Simulation summary

PBEsol with a finer k-mesh on r²SCAN+rVV10 geometries predicts that a short-circuited Ru(0001)/HfO2(111)/Ru(0001) capacitor with a polar Pca2_1 film (6 cation planes thick, hcp Ru strained to fit the film, abrupt single-domain model, polarization counted from cubic fluorite, with 1/2 O removed and 1/2 N added for each outermost cation at its top interface, at the bottom electrode) (remark: the same calculation in r2SCAN+rVV10 missed its lab check; includes any change in the interface's bonding) has a change in electron barrier height on polarisation reversal (pointing away from the electrode minus towards it) of -0.28 eV.

RPBE on r²SCAN+rVV10 geometries predicts that a Pca2_1 Hf0.5Zr0.5O2(001) ferroelectric capacitor with Si-terminated CoSi2(001) electrodes under short-circuit boundary conditions (8 cation planes thick, ordered alloy, fluorite-type CoSi2 strained to fit the film, abrupt single-domain model, polarization counted from cubic fluorite, with 1/2 N added for each outermost cation at its top interface, at the top electrode) (remark: the same calculation in r2SCAN+rVV10 missed its lab check; the electrode is strained by up to 5.1%; includes any change in the interface's bonding) has a change in electron barrier height on polarisation reversal (pointing away from the electrode minus towards it) of 0.19 eV.

LDA on r²SCAN+rVV10 geometries predicts that a shorted capacitor of polar (Pca21) Hf0.5Zr0.5O2 (111) between Pt(111) electrodes (6 cation planes thick, ordered alloy, fcc Pt strained to fit the film, abrupt single-domain model, polarization counted from cubic fluorite, with 1 O added for each outermost cation at its top interface, at the top electrode) (remark: the same calculation in r2SCAN+rVV10 missed its lab check; an electrode reconstructed; includes any change in the interface's bonding) has a change in electron barrier height on polarisation reversal (pointing away from the electrode minus towards it) of -0.26 eV.

PBEsol with a finer k-mesh on r²SCAN+rVV10 geometries gives a short-circuited Pd(110)/wurtzite Al0.67Sc0.33N(0001)/Pd(110) capacitor (8 cation layers, ordered zigzag chains of the minority cation, mismatch taken up by straining the fcc Pd, abrupt interfaces, no domain walls) (remark: the same calculation in r2SCAN+rVV10 missed its lab check; the electrode is strained by up to 5.6%; an electrode reconstructed; includes any change in the interface's bonding) a change in electron barrier height on polarisation reversal (pointing away from the electrode minus towards it) of 0.70 eV.

RPBE on r²SCAN+rVV10 geometries predicts that the short-circuited ZrB2/wz-Al0.75Y0.25N/ZrB2 heterostructure (Zr-terminated electrodes, all layers (0001)-oriented) (8 cation layers, cation-ordered alloy with the minority species in zigzag chains, AlB2-structured ZrB2 strained into lattice match with the film, sharp-interface monodomain model) (remark: the same calculation in r2SCAN+rVV10 missed its lab check; the electrode is strained by up to 5.6%; carriers spilled into the film in r2SCAN+rVV10, so barriers and fields reflect a pinned band edge, not the interface; includes any change in the interface's bonding) has a change in electron barrier height on polarisation reversal (pointing away from the electrode minus towards it) of -2.00 eV.

PBEsol on r²SCAN+rVV10 geometries gives a shorted capacitor of polar (Pca21) Hf0.5Zr0.5O2 (001) between RuAl(110) electrodes (8 cation planes thick, ordered alloy, CsCl-type RuAl strained to fit the film, abrupt single-domain model, polarization counted from cubic fluorite, with 1/2 O removed and 1/2 N added for each outermost cation at its top interface, at the top electrode) (remark: the same calculation in r2SCAN+rVV10 missed its lab check; includes any change in the interface's bonding) a change in electron barrier height on polarisation reversal (pointing away from the electrode minus towards it) of -0.02 eV.

TASK on r²SCAN+rVV10 geometries predicts that a shorted PbZr0.5Ti0.5O3-based FeCAP (P4mm phase, (001) orientation) with Au(001) electrodes (17 cation planes, (Zr,Ti)O2 outer planes, ordered alloy, electrodes of fcc Au strained to the film lattice, abrupt interfaces and one polar domain) (remark: the same calculation in r2SCAN+rVV10 missed its lab check; sensitive to the k-mesh; includes any change in the interface's bonding) has a change in electron barrier height on polarisation reversal (pointing away from the electrode minus towards it) of 1.40 eV.

r²SCAN+rVV10 gives a short-circuited Mo(110)/Hf0.5Zr0.5O2(001)/Mo(110) capacitor with a polar Pca2_1 film (8 cation planes thick, ordered alloy, bcc Mo strained to fit the film, abrupt single-domain model, polarization counted from cubic fluorite, with 1/2 H added for each outermost cation at its top interface, at the top electrode) (remark: this method missed its lab check; includes any change in the interface's bonding) a change in electron barrier height on polarisation reversal (pointing away from the electrode minus towards it) of -0.43 eV and an effective screening length λ_eff of -0.034 Å.

PBEsol with a finer k-mesh on r²SCAN+rVV10 geometries predicts that a short-circuited Ta(110)/ZrO2(001)/Ta(110) capacitor with a polar Pca2_1 film (body-centred cubic Ta strained onto a film of 8 cation planes, atomically abrupt contacts, single-domain state, zero of polarisation at cubic fluorite) (remark: the same calculation in r2SCAN+rVV10 missed its lab check; includes any change in the interface's bonding) has a change in electron barrier height on polarisation reversal (pointing away from the electrode minus towards it) of -0.42 eV.

LDA on r²SCAN+rVV10 geometries predicts that a ferroelectric Pca2_1 Hf0.5Zr0.5O2(001) film sandwiched between Ti-terminated TiN(111) electrodes under short-circuit conditions (8 cation planes thick, ordered alloy, rock-salt TiN strained to fit the film, abrupt single-domain model, polarization counted from cubic fluorite, with 1 O removed for each outermost cation at its top interface, at the bottom electrode) (remark: the same calculation in r2SCAN+rVV10 missed its lab check; a band edge is near the Fermi level in r2SCAN+rVV10, so carriers may spill into the film; electrons in the film probably pin an interface's barrier; includes any change in the interface's bonding) has a change in electron barrier height on polarisation reversal (pointing away from the electrode minus towards it) of 0.35 eV.

PBEsol with a finer k-mesh on r²SCAN+rVV10 geometries gives a shorted capacitor of polar (Pca21) ZrO2 (001) between Mo(110) electrodes (8 cation planes thick, bcc Mo strained to fit the film, abrupt single-domain model, polarization counted from cubic fluorite, with 1/2 N added for each outermost cation at its top interface, at the bottom electrode) (remark: the same calculation in r2SCAN+rVV10 missed its lab check; includes any change in the interface's bonding) a change in electron barrier height on polarisation reversal (pointing away from the electrode minus towards it) of -0.09 eV.

r²SCAN+rVV10 gives a ferroelectric Pca2_1 HfO2(001) film sandwiched between B-terminated ZrB2(0001) electrodes under short-circuit conditions (monodomain ferroelectric 8 cation layers thick, AlB2-phase ZrB2 strained to be commensurate with it, sharp interfaces, zero of polarization at cubic fluorite) (remark: this method missed its lab check; includes any change in the interface's bonding) a change in electron barrier height on polarisation reversal (pointing away from the electrode minus towards it) of -1.14 eV and an effective screening length λ_eff of -0.075 Å.

PBEsol on r²SCAN+rVV10 geometries predicts that a short-circuited Pd(111)/Hf0.5Zr0.5O2(001)/Pd(111) capacitor with a polar Pca2_1 film (thickness = 8 cation planes, ordered alloy configuration, misfit strain applied to the fcc Pd electrodes, abrupt interfaces and a single domain assumed, polarization w.r.t. nonpolar cubic fluorite) (remark: the same calculation in r2SCAN+rVV10 missed its lab check; the electrode is strained by up to 5.4%; includes any change in the interface's bonding) has a change in electron barrier height on polarisation reversal (pointing away from the electrode minus towards it) of -0.63 eV.

RPBE on r²SCAN+rVV10 geometries predicts that a short-circuited Pt(111)/wurtzite Al0.67Sc0.33N(0001)/Pt(111) capacitor (8 cation planes thick, ordered alloy with zigzag chains of the rarer cation, fcc Pt strained to fit the film, abrupt single-domain model, with Ta in place of the metal of the electrode's first plane at its top interface, at the bottom electrode) (remark: the same calculation in r2SCAN+rVV10 missed its lab check; an electrode reconstructed; includes any change in the interface's bonding) has a change in electron barrier height on polarisation reversal (pointing away from the electrode minus towards it) of -0.38 eV.

PBEsol with a finer k-mesh on r²SCAN+rVV10 geometries predicts that a shorted capacitor of wurtzite Al0.67Sc0.33N (0001) on Mo(110) and under Ru(0001) (8 cation planes thick, ordered alloy with zigzag chains of the rarer cation, bcc Mo and hcp Ru strained to fit the film, abrupt single-domain model, at the bottom electrode) (remark: the same calculation in r2SCAN+rVV10 missed its lab check; includes any change in the interface's bonding) has a change in electron barrier height on polarisation reversal (pointing away from the electrode minus towards it) of -0.26 eV.

PBEsol with a finer k-mesh on r²SCAN+rVV10 geometries predicts that a ferroelectric Pca2_1 Hf0.5Zr0.5O2(001) film sandwiched between Ta-terminated TaN(111) electrodes under short-circuit conditions (8 cation planes thick, ordered alloy, rock-salt TaN strained to fit the film, abrupt single-domain model, polarization counted from cubic fluorite, with 1 O added for each outermost cation at its top interface, at the top electrode) (remark: the same calculation in r2SCAN+rVV10 missed its lab check; an electrode reconstructed; includes any change in the interface's bonding) has a change in electron barrier height on polarisation reversal (pointing away from the electrode minus towards it) of 0.09 eV.